hybrid DFT (HSE06) predicts that indium phosphate (I4̄) (remark: doubtful) has a hole effective mass (harmonic mean over directions) of 4.606 mₑ.